Relaxed structures from a DFT study of Mg on Fe's site in Fe (Im-3m)

They can include metastable forms and reference structures, such as a clean host or a free molecule. Learned potentials proposed many of the starting structures, and made any amorphous part.

A periodic cell (Fe127Mg, net moment 283 μB), relaxed in RPBE:
128
Lattice="0 11.4422 0 11.4422 0 0 0 0 -11.4422" pbc="T T T"
Fe 0 0 -11.436
Fe 5.721 5.721 -11.44
Fe 1.47 1.47 -10.052
Fe 9.972 1.47 -10.052
Fe 1.47 9.972 -10.052
Fe 9.972 9.972 -10.052
Fe 4.294 1.431 -10.013
Fe 7.148 1.431 -10.013
Fe 1.431 4.294 -10.013
Fe 4.294 4.294 -10.014
Fe 7.148 4.294 -10.014
Fe 10.011 4.294 -10.013
Fe 1.431 7.148 -10.013
Fe 4.294 7.148 -10.014
Fe 7.148 7.148 -10.014
Fe 10.011 7.148 -10.013
Fe 4.294 10.011 -10.013
Fe 7.148 10.011 -10.013
Mg 0 0 -8.582
Fe 2.855 0 -8.582
Fe 5.721 0 -8.582
Fe 8.588 0 -8.582
Fe 0 2.855 -8.582
Fe 2.869 2.869 -8.582
Fe 5.721 2.864 -8.582
Fe 8.573 2.869 -8.582
Fe 0 5.721 -8.582
Fe 2.864 5.721 -8.582
Fe 5.721 5.721 -8.582
Fe 8.578 5.721 -8.582
Fe 0 8.588 -8.582
Fe 2.869 8.573 -8.582
Fe 5.721 8.578 -8.582
Fe 8.573 8.573 -8.582
Fe 4.294 1.431 -7.15
Fe 7.148 1.431 -7.15
Fe 1.431 4.294 -7.15
Fe 10.011 4.294 -7.15
Fe 1.431 7.148 -7.15
Fe 10.011 7.148 -7.15
Fe 4.294 10.011 -7.15
Fe 7.148 10.011 -7.15
Fe 1.47 1.47 -7.112
Fe 9.972 1.47 -7.112
Fe 4.294 4.294 -7.15
Fe 7.148 4.294 -7.15
Fe 4.294 7.148 -7.15
Fe 7.148 7.148 -7.15
Fe 1.47 9.972 -7.112
Fe 9.972 9.972 -7.112
Fe 0 0 -5.727
Fe 2.869 0 -5.713
Fe 5.721 0 -5.717
Fe 8.573 0 -5.713
Fe 0 2.869 -5.713
Fe 2.879 2.879 -5.703
Fe 5.721 2.867 -5.714
Fe 8.564 2.879 -5.703
Fe 0 5.721 -5.717
Fe 2.867 5.721 -5.714
Fe 5.721 5.721 -5.723
Fe 8.575 5.721 -5.714
Fe 0 8.573 -5.713
Fe 2.879 8.564 -5.703
Fe 5.721 8.575 -5.714
Fe 8.564 8.564 -5.703
Fe 1.431 1.431 -4.288
Fe 4.294 1.432 -4.287
Fe 7.148 1.432 -4.287
Fe 10.011 1.431 -4.288
Fe 1.432 4.294 -4.287
Fe 4.298 4.298 -4.283
Fe 7.144 4.298 -4.283
Fe 10.01 4.294 -4.287
Fe 1.432 7.148 -4.287
Fe 4.298 7.144 -4.283
Fe 7.144 7.144 -4.283
Fe 10.01 7.148 -4.287
Fe 1.431 10.011 -4.288
Fe 4.294 10.01 -4.287
Fe 7.148 10.01 -4.287
Fe 10.011 10.011 -4.288
Fe 0 0 -2.861
Fe 2.864 0 -2.861
Fe 5.721 0 -2.861
Fe 8.578 0 -2.861
Fe 0 2.864 -2.861
Fe 2.867 2.867 -2.861
Fe 5.721 2.858 -2.861
Fe 8.575 2.867 -2.861
Fe 0 5.721 -2.861
Fe 2.858 5.721 -2.861
Fe 5.721 5.721 -2.861
Fe 8.584 5.721 -2.861
Fe 0 8.578 -2.861
Fe 2.867 8.575 -2.861
Fe 5.721 8.584 -2.861
Fe 8.575 8.575 -2.861
Fe 1.431 1.431 -1.433
Fe 4.294 1.432 -1.434
Fe 7.148 1.432 -1.434
Fe 10.011 1.431 -1.433
Fe 1.432 4.294 -1.434
Fe 4.298 4.298 -1.438
Fe 7.144 4.298 -1.438
Fe 10.01 4.294 -1.434
Fe 1.432 7.148 -1.434
Fe 4.298 7.144 -1.438
Fe 7.144 7.144 -1.438
Fe 10.01 7.148 -1.434
Fe 1.431 10.011 -1.433
Fe 4.294 10.01 -1.434
Fe 7.148 10.01 -1.434
Fe 10.011 10.011 -1.433
Fe 2.869 0 -0.009
Fe 5.721 0 -0.004
Fe 8.573 0 -0.009
Fe 0 2.869 -0.009
Fe 2.879 2.879 -0.018
Fe 5.721 2.867 -0.007
Fe 8.564 2.879 -0.018
Fe 0 5.721 -0.004
Fe 2.867 5.721 -0.007
Fe 8.575 5.721 -0.007
Fe 0 8.573 -0.009
Fe 2.879 8.564 -0.018
Fe 5.721 8.575 -0.007
Fe 8.564 8.564 -0.018

A periodic cell (Fe127Mg, net moment 264.1 μB), relaxed in PBEsol:
128
Lattice="0 11.1466 0 11.1466 0 0 0 0 -11.1466" pbc="T T T"
Fe 0 0 -11.134
Fe 1.436 1.436 -9.796
Fe 4.185 1.396 -9.755
Fe 6.961 1.396 -9.755
Fe 9.71 1.436 -9.796
Fe 1.396 4.185 -9.755
Fe 4.182 4.182 -9.754
Fe 6.964 4.182 -9.754
Fe 9.751 4.185 -9.755
Fe 1.396 6.961 -9.755
Fe 4.182 6.964 -9.754
Fe 6.964 6.964 -9.754
Fe 9.751 6.961 -9.755
Fe 1.436 9.71 -9.796
Fe 9.71 9.71 -9.796
Fe 4.185 9.751 -9.755
Fe 6.961 9.751 -9.755
Mg 0 0 -8.36
Fe 2.774 0 -8.36
Fe 5.573 0 -8.36
Fe 8.372 0 -8.36
Fe 0 2.774 -8.36
Fe 2.794 2.794 -8.36
Fe 5.573 2.788 -8.36
Fe 8.353 2.794 -8.36
Fe 0 5.573 -8.36
Fe 2.788 5.573 -8.36
Fe 5.573 5.573 -8.36
Fe 8.359 5.573 -8.36
Fe 0 8.372 -8.36
Fe 2.794 8.353 -8.36
Fe 5.573 8.359 -8.36
Fe 8.353 8.353 -8.36
Fe 4.185 1.396 -6.964
Fe 6.961 1.396 -6.964
Fe 1.396 4.185 -6.964
Fe 4.182 4.182 -6.965
Fe 6.964 4.182 -6.965
Fe 9.751 4.185 -6.964
Fe 1.396 6.961 -6.964
Fe 4.182 6.964 -6.965
Fe 6.964 6.964 -6.965
Fe 9.751 6.961 -6.964
Fe 4.185 9.751 -6.964
Fe 6.961 9.751 -6.964
Fe 1.436 1.436 -6.924
Fe 9.71 1.436 -6.924
Fe 1.436 9.71 -6.924
Fe 9.71 9.71 -6.924
Fe 0 0 -5.586
Fe 2.794 0 -5.566
Fe 5.573 0 -5.572
Fe 8.353 0 -5.566
Fe 0 2.794 -5.566
Fe 2.799 2.799 -5.561
Fe 5.573 2.789 -5.571
Fe 8.348 2.799 -5.561
Fe 0 5.573 -5.572
Fe 2.789 5.573 -5.571
Fe 5.573 5.573 -5.571
Fe 8.358 5.573 -5.571
Fe 2.799 8.348 -5.561
Fe 8.348 8.348 -5.561
Fe 0 8.353 -5.566
Fe 5.573 8.358 -5.571
Fe 1.396 1.396 -4.175
Fe 4.182 1.395 -4.178
Fe 6.964 1.395 -4.178
Fe 9.751 1.396 -4.175
Fe 1.395 4.182 -4.178
Fe 4.184 4.184 -4.176
Fe 6.963 4.184 -4.176
Fe 9.752 4.182 -4.178
Fe 1.395 6.964 -4.178
Fe 4.184 6.963 -4.176
Fe 6.963 6.963 -4.176
Fe 9.752 6.964 -4.178
Fe 1.396 9.751 -4.175
Fe 4.182 9.752 -4.178
Fe 6.964 9.752 -4.178
Fe 9.751 9.751 -4.175
Fe 0 0 -2.787
Fe 2.788 0 -2.787
Fe 5.573 0 -2.787
Fe 8.359 0 -2.787
Fe 0 2.788 -2.787
Fe 2.789 2.789 -2.787
Fe 5.573 2.789 -2.787
Fe 8.358 2.789 -2.787
Fe 0 5.573 -2.787
Fe 2.789 5.573 -2.787
Fe 5.573 5.573 -2.787
Fe 8.358 5.573 -2.787
Fe 0 8.359 -2.787
Fe 2.789 8.358 -2.787
Fe 5.573 8.358 -2.787
Fe 8.358 8.358 -2.787
Fe 1.396 1.396 -1.398
Fe 4.182 1.395 -1.396
Fe 6.964 1.395 -1.396
Fe 9.751 1.396 -1.398
Fe 1.395 4.182 -1.396
Fe 4.184 4.184 -1.397
Fe 6.963 4.184 -1.397
Fe 9.752 4.182 -1.396
Fe 1.395 6.964 -1.396
Fe 4.184 6.963 -1.397
Fe 6.963 6.963 -1.397
Fe 9.752 6.964 -1.396
Fe 1.396 9.751 -1.398
Fe 4.182 9.752 -1.396
Fe 6.964 9.752 -1.396
Fe 9.751 9.751 -1.398
Fe 2.794 0 -0.007
Fe 5.573 0 -0.001
Fe 8.353 0 -0.007
Fe 0 2.794 -0.007
Fe 2.799 2.799 -0.012
Fe 5.573 2.789 -0.002
Fe 8.348 2.799 -0.012
Fe 0 5.573 -0.001
Fe 2.789 5.573 -0.002
Fe 5.573 5.573 -0.002
Fe 8.358 5.573 -0.002
Fe 2.799 8.348 -0.012
Fe 8.348 8.348 -0.012
Fe 0 8.353 -0.007
Fe 5.573 8.358 -0.002
